Simulation summary

| compound | space group | case | functional | remark | result |
|---|---|---|---|---|---|
| zircon-type HfSiO4 | - | W_Hf center, under the most favourable growth conditions for the dopant, Δμ_W = -0.04 eV and Δμ_Hf = -5.38 eV relative to the elemental phases | r²SCAN with HSE06 band edges | an unsure finite-size correction; not checked against measurements | defect formation energy of the -4 charge state for E_F at the valence band edge 26.72 eV |
| ZrSiO4 | I41/amd | interstitial As, in the growth that favours it most, with chemical potentials relative to the elements of 0 eV for As | r²SCAN with HSE06 band edges | a lower state may be missing; not checked against measurements | defect formation energy of the -4 charge state for E_F at the valence band edge 29.00 eV |
| ordered AlSb0.5As0.5 | P-4m2, No. 115 | K_Al center, ordered alloy, at the chemical-potential limit that minimizes the defect formation energy, μ_K = -1.21 eV and μ_Al = -0.43 eV referenced to the elements | r²SCAN+rVV10 with HSE06 band edges | not converged with the cell's size; not checked against measurements | defect formation energy of the +2 charge state for E_F at the valence band edge 3.44 eV; defect formation energy of the +1 charge state for E_F at the valence band edge 3.17 eV; defect formation energy of the 0 charge state for E_F at the valence band edge 3.45 eV; defect formation energy of the -1 charge state for E_F at the valence band edge 4.15 eV; defect formation energy of the -2 charge state for E_F at the valence band edge 5.14 eV; defect formation energy at mid-gap 3.45 eV |
| ordered Sc0.125Al0.875N | Cm, No. 8 | Ir_Sc center, ordered alloy, at the chemical-potential limit that minimizes the defect formation energy, μ_Ir = 0 eV and μ_Sc = -3.33 eV referenced to the elements | r²SCAN with HSE06 band edges | the host itself is unstable; the chemical potentials are unsure; an unsure finite-size correction; not checked against measurements | defect formation energy of the +3 charge state for E_F at the valence band edge -0.57 eV; defect formation energy of the -3 charge state for E_F at the valence band edge 17.09 eV; defect formation energy of the -4 charge state for E_F at the valence band edge 22.43 eV |
| rock salt PbSe | Fm-3m, No. 225 | Mo_i center, under the most favourable growth conditions for the dopant, Δμ_Mo = 0 eV relative to the elemental phase | r²SCAN+rVV10 with HSE06 band edges | a lower state may be missing; not checked against measurements | defect formation energy of the +6 charge state for E_F at the valence band edge 2.02 eV; defect formation energy of the +5 charge state for E_F at the valence band edge 1.65 eV; defect formation energy of the +4 charge state for E_F at the valence band edge 1.41 eV; defect formation energy of the +3 charge state for E_F at the valence band edge 1.76 eV; defect formation energy of the +2 charge state for E_F at the valence band edge 2.22 eV; defect formation energy at mid-gap 2.84 eV |
| wurtzite CdSe | P6_3mc, No. 186 | I_Se center, under the most favourable growth conditions for the dopant, Δμ_I = -1.06 eV and Δμ_Se = -1.45 eV relative to the elemental phases | r²SCAN+rVV10 with HSE06 band edges + a hydrogenic model with r²SCAN's band mass | not converged with the cell's size; not checked against measurements | defect formation energy of the 0 charge state for E_F at the valence band edge 0.45 eV |
| α-Ga2O3 | R-3c, No. 167 | Re_Ga center, under the most favourable growth conditions for the dopant, Δμ_Re = 0 eV and Δμ_Ga = -1.48 eV relative to the elemental phases | r²SCAN with HSE06 band edges | not checked against measurements | defect formation energy of the +3 charge state for E_F at the valence band edge -6.01 eV; defect formation energy of the +2 charge state for E_F at the valence band edge -4.20 eV; defect formation energy of the +1 charge state for E_F at the valence band edge -1.91 eV; defect formation energy at mid-gap 0.41 eV |
| hawleyite (CdS) | - | Pd_Cd center, under the most favourable growth conditions for the dopant, Δμ_Pd = -0.14 eV and Δμ_Cd = -0.82 eV relative to the elemental phases | r²SCAN with HSE06 band edges | not checked against measurements | defect formation energy of the +2 charge state for E_F at the valence band edge 1.34 eV; defect formation energy of the +1 charge state for E_F at the valence band edge 1.11 eV; defect formation energy of the 0 charge state for E_F at the valence band edge 1.82 eV; defect formation energy of the -1 charge state for E_F at the valence band edge 3.52 eV; defect formation energy of the -2 charge state for E_F at the valence band edge 6.22 eV; defect formation energy at mid-gap 1.82 eV |
| ordered AlSb0.125As0.875 | F-43m, No. 216 | Hf_Al center, ordered alloy, 16e site, CN = 4 (As), mean bond 2.48 Å, Hf at -1.23 eV and Al at -0.18 eV relative to their elemental phases, under the growth that favours the defect most | r²SCAN with HSE06 band edges | not checked against measurements | defect formation energy of the +1 charge state for E_F at the valence band edge 0.88 eV; defect formation energy of the -1 charge state for E_F at the valence band edge 4.36 eV; defect formation energy at mid-gap 1.70 eV |
| alpha-quartz GeO2 | - | Pt_i center, under the most favourable growth conditions for the dopant, Δμ_Pt = 0 eV relative to the elemental phase | r²SCAN with HSE06 band edges | a lower state may be missing; an unsure finite-size correction; not checked against measurements | defect formation energy of the +4 charge state for E_F at the valence band edge -3.02 eV; defect formation energy of the +3 charge state for E_F at the valence band edge -3.37 eV; defect formation energy of the +2 charge state for E_F at the valence band edge -2.31 eV; defect formation energy at mid-gap 3.18 eV |
| ordered Ga0.25Al0.75P | P-43m, No. 215 | Mn_i center, atomically ordered alloy, growth limit most favourable to defect formation, manganese chemical potential of -0.48 eV measured from the element | r²SCAN with HSE06 band edges | a lower state may be missing; not checked against measurements | defect formation energy of the +2 charge state for E_F at the valence band edge -0.52 eV; defect formation energy of the +1 charge state for E_F at the valence band edge 0.83 eV; defect formation energy of the 0 charge state for E_F at the valence band edge 2.71 eV; defect formation energy of the -1 charge state for E_F at the valence band edge 5.29 eV; defect formation energy at mid-gap 1.79 eV |
| ordered Mg0.5Zn0.5O | Pmc2_1, No. 26 | Ta_Zn center, chemically ordered alloy, elemental reservoirs (Δμ_i = 0 for all species) | HSE06 | a hybrid suits this metal reservoir poorly; not checked against measurements | defect formation energy of the +1 charge state for E_F at the valence band edge -2.37 eV |